First-principles data

Within PBEsol on HSE06 geometries, a substitutional B impurity at the C site neighboring a substitutional B impurity at the C site in 3C-SiC (3C polytype, charge +1, spin 1/2, about Cs symmetry, nucleus: Si with 2 C at 1.83 to 1.84 Å and 2 B at 1.98 Å, 1.98 Å from the atom with the most spin) (remark: probably depends on the cell's size) is found to have a net spin within the atom's Voronoi cell of 0.011 electrons.
Within DD-PBE0 on HSE06 geometries, a substitutional Ge impurity at the La site neighboring a substitutional Ge impurity at the La site in A-type La₂O₃ (charge -1, spin 1/2, about C1 symmetry, nucleus: La with 7 O at 2.30 to 2.93 Å, 3.82 Å from the atom with the most spin) (remark: this charge is never the stable one) is found to have a net spin within the atom's Voronoi cell of 0.007 electrons.